{"compound": "NbPtTe5", "space_group": "Cmcm, No. 63", "method": "r2SCAN+rVV10", "plasma frequency [eV]": 3.04, "rms Fermi velocity [×10⁵ m/s]": 7.04, "resistivity times mean free path [×10⁻¹⁶ Ω m²]": 39.4, "lowest plasma frequency [eV]": 0.96, "highest plasma frequency [eV]": 4.14, "resistivity times mean free path along best axis [×10⁻¹⁶ Ω m²]": 23.1}
{"compound": "La3HfP5", "space_group": "P6_3/mcm, No. 193", "method": "r²SCAN", "plasma frequency [eV]": 3.40, "rms Fermi velocity [×10⁵ m/s]": 6.58, "resistivity times mean free path [×10⁻¹⁶ Ω m²]": 30.9, "lowest plasma frequency [eV]": 1.99, "highest plasma frequency [eV]": 5.17, "resistivity times mean free path along best axis [×10⁻¹⁶ Ω m²]": 16.0}
{"compound": "YNi2Ir3", "space_group": "P6/mmm, No. 191", "method": "r²SCAN", "plasma frequency [eV]": 4.91, "rms Fermi velocity [×10⁵ m/s]": 4.35, "resistivity times mean free path [×10⁻¹⁶ Ω m²]": 9.48, "lowest plasma frequency [eV]": 4.31, "highest plasma frequency [eV]": 5.18, "resistivity times mean free path along best axis [×10⁻¹⁶ Ω m²]": 8.84}
{"compound": "LaNiGa", "space_group": "P21/c", "method": "r²SCAN", "plasma frequency [eV]": 2.20, "rms Fermi velocity [×10⁵ m/s]": 2.95, "resistivity times mean free path [×10⁻¹⁶ Ω m²]": 31.7, "lowest plasma frequency [eV]": 1.88, "highest plasma frequency [eV]": 2.68, "resistivity times mean free path along best axis [×10⁻¹⁶ Ω m²]": 23.0}
{"compound": "La3Zn2Al9", "space_group": "Immm, No. 71", "method": "r²SCAN", "plasma frequency [eV]": 3.59, "rms Fermi velocity [×10⁵ m/s]": 6.05, "resistivity times mean free path [×10⁻¹⁶ Ω m²]": 25.3, "lowest plasma frequency [eV]": 3.40, "highest plasma frequency [eV]": 3.88, "resistivity times mean free path along best axis [×10⁻¹⁶ Ω m²]": 23.3}
{"compound": "Sc3AsN", "space_group": "Cmcm, No. 63", "method": "r²SCAN", "plasma frequency [eV]": 2.47, "rms Fermi velocity [×10⁵ m/s]": 2.45, "resistivity times mean free path [×10⁻¹⁶ Ω m²]": 20.7, "lowest plasma frequency [eV]": 1.96, "highest plasma frequency [eV]": 3.12, "resistivity times mean free path along best axis [×10⁻¹⁶ Ω m²]": 13.3}
{"compound": "Mg2Au5Ga", "space_group": "I4/mmm", "method": "r²SCAN", "plasma frequency [eV]": 7.14, "rms Fermi velocity [×10⁵ m/s]": 11.4, "resistivity times mean free path [×10⁻¹⁶ Ω m²]": 11.4, "lowest plasma frequency [eV]": 6.63, "highest plasma frequency [eV]": 7.39, "resistivity times mean free path along best axis [×10⁻¹⁶ Ω m²]": 10.7}
{"compound": "Hf3AlB8", "space_group": "P6/mmm, No. 191", "method": "r²SCAN", "plasma frequency [eV]": 4.05, "rms Fermi velocity [×10⁵ m/s]": 6.94, "resistivity times mean free path [×10⁻¹⁶ Ω m²]": 22.4, "lowest plasma frequency [eV]": 3.57, "highest plasma frequency [eV]": 4.26, "resistivity times mean free path along best axis [×10⁻¹⁶ Ω m²]": 19.6}
{"compound": "YNi2Sb", "space_group": "P63/mmc", "method": "r²SCAN", "plasma frequency [eV]": 4.01, "rms Fermi velocity [×10⁵ m/s]": 5.03, "resistivity times mean free path [×10⁻¹⁶ Ω m²]": 16.9, "lowest plasma frequency [eV]": 3.01, "highest plasma frequency [eV]": 4.43, "resistivity times mean free path along best axis [×10⁻¹⁶ Ω m²]": 14.2}
{"compound": "PtAu2", "space_group": "R-3m", "method": "r²SCAN", "plasma frequency [eV]": 6.97, "rms Fermi velocity [×10⁵ m/s]": 8.76, "resistivity times mean free path [×10⁻¹⁶ Ω m²]": 9.16, "lowest plasma frequency [eV]": 6.44, "highest plasma frequency [eV]": 7.22, "resistivity times mean free path along best axis [×10⁻¹⁶ Ω m²]": 8.13}
{"compound": "BaMgRhAl2", "space_group": "P4/mmm", "method": "r²SCAN", "plasma frequency [eV]": 2.60, "rms Fermi velocity [×10⁵ m/s]": 4.18, "resistivity times mean free path [×10⁻¹⁶ Ω m²]": 33.5, "lowest plasma frequency [eV]": 2.34, "highest plasma frequency [eV]": 2.72, "resistivity times mean free path along best axis [×10⁻¹⁶ Ω m²]": 30.7}
{"compound": "RbGdCuTe3", "space_group": "Cmcm, No. 63", "method": "r2SCAN+rVV10", "plasma frequency [eV]": 1.86, "rms Fermi velocity [×10⁵ m/s]": 2.52, "resistivity times mean free path [×10⁻¹⁶ Ω m²]": 41.2, "lowest plasma frequency [eV]": 0.96, "highest plasma frequency [eV]": 2.58, "resistivity times mean free path along best axis [×10⁻¹⁶ Ω m²]": 22.1}
{"compound": "TiMnFe2", "space_group": "P4/mmm, No. 123", "method": "r²SCAN", "plasma frequency [eV]": 4.04, "rms Fermi velocity [×10⁵ m/s]": 3.02, "resistivity times mean free path [×10⁻¹⁶ Ω m²]": 10.4, "lowest plasma frequency [eV]": 3.86, "highest plasma frequency [eV]": 4.13, "resistivity times mean free path along best axis [×10⁻¹⁶ Ω m²]": 10.2}
{"compound": "Sr2Rh4Sb3", "space_group": "Cmce", "method": "r²SCAN", "plasma frequency [eV]": 3.00, "rms Fermi velocity [×10⁵ m/s]": 3.39, "resistivity times mean free path [×10⁻¹⁶ Ω m²]": 20.5, "lowest plasma frequency [eV]": 2.47, "highest plasma frequency [eV]": 3.43, "resistivity times mean free path along best axis [×10⁻¹⁶ Ω m²]": 15.6}
{"compound": "Cu3Ni4NbO12", "space_group": "Im-3, No. 204", "method": "r2SCAN+U", "plasma frequency [eV]": 2.30, "rms Fermi velocity [×10⁵ m/s]": 2.97, "resistivity times mean free path [×10⁻¹⁶ Ω m²]": 29.9, "spin polarisation of current [%]": 100}
{"compound": "BaSr2Au4", "space_group": "Immm, No. 71", "method": "r²SCAN", "plasma frequency [eV]": 3.61, "rms Fermi velocity [×10⁵ m/s]": 5.87, "resistivity times mean free path [×10⁻¹⁶ Ω m²]": 24.3, "lowest plasma frequency [eV]": 3.21, "highest plasma frequency [eV]": 4.04, "resistivity times mean free path along best axis [×10⁻¹⁶ Ω m²]": 19.5}
{"compound": "Ag5In2O6", "space_group": "P-31m", "method": "r²SCAN", "plasma frequency [eV]": 1.93, "rms Fermi velocity [×10⁵ m/s]": 2.02, "resistivity times mean free path [×10⁻¹⁶ Ω m²]": 29.0, "lowest plasma frequency [eV]": 1.78, "highest plasma frequency [eV]": 2.00, "resistivity times mean free path along best axis [×10⁻¹⁶ Ω m²]": 27.5}
{"compound": "YPd3Zn2", "space_group": "P6/mmm", "method": "r²SCAN", "plasma frequency [eV]": 4.84, "rms Fermi velocity [×10⁵ m/s]": 6.06, "resistivity times mean free path [×10⁻¹⁶ Ω m²]": 14.1, "lowest plasma frequency [eV]": 3.62, "highest plasma frequency [eV]": 6.64, "resistivity times mean free path along best axis [×10⁻¹⁶ Ω m²]": 8.72}
{"compound": "Li2YScAg2In2", "space_group": "P-4m2", "method": "r²SCAN", "plasma frequency [eV]": 1.47, "rms Fermi velocity [×10⁵ m/s]": 3.03, "resistivity times mean free path [×10⁻¹⁶ Ω m²]": 71.0, "lowest plasma frequency [eV]": 1.47, "highest plasma frequency [eV]": 1.48, "resistivity times mean free path along best axis [×10⁻¹⁶ Ω m²]": 70.8}
{"compound": "YZr5", "space_group": "Amm2", "method": "r²SCAN", "plasma frequency [eV]": 2.87, "rms Fermi velocity [×10⁵ m/s]": 3.45, "resistivity times mean free path [×10⁻¹⁶ Ω m²]": 22.8, "lowest plasma frequency [eV]": 2.41, "highest plasma frequency [eV]": 3.45, "resistivity times mean free path along best axis [×10⁻¹⁶ Ω m²]": 16.6}
{"compound": "La6In2CO", "space_group": "Fm-3m, No. 225", "method": "r²SCAN", "plasma frequency [eV]": 3.07, "rms Fermi velocity [×10⁵ m/s]": 4.71, "resistivity times mean free path [×10⁻¹⁶ Ω m²]": 24.9}
{"compound": "Eu3SiO6", "space_group": "Cmc21", "method": "r²SCAN", "plasma frequency [eV]": 0.30, "rms Fermi velocity [×10⁵ m/s]": 0.20, "resistivity times mean free path [×10⁻¹⁶ Ω m²]": 127, "lowest plasma frequency [eV]": 0.14, "highest plasma frequency [eV]": 0.40, "resistivity times mean free path along best axis [×10⁻¹⁶ Ω m²]": 85.8}
{"compound": "Y2BiS", "space_group": "R-3m", "method": "r2SCAN+rVV10", "plasma frequency [eV]": 3.71, "rms Fermi velocity [×10⁵ m/s]": 5.66, "resistivity times mean free path [×10⁻¹⁶ Ω m²]": 20.8, "lowest plasma frequency [eV]": 3.10, "highest plasma frequency [eV]": 3.97, "resistivity times mean free path along best axis [×10⁻¹⁶ Ω m²]": 18.3}
{"compound": "La2MnAgN", "space_group": "P4/mmm, No. 123", "method": "r²SCAN", "plasma frequency [eV]": 3.05, "rms Fermi velocity [×10⁵ m/s]": 3.15, "resistivity times mean free path [×10⁻¹⁶ Ω m²]": 18.2, "lowest plasma frequency [eV]": 2.87, "highest plasma frequency [eV]": 3.13, "resistivity times mean free path along best axis [×10⁻¹⁶ Ω m²]": 16.7}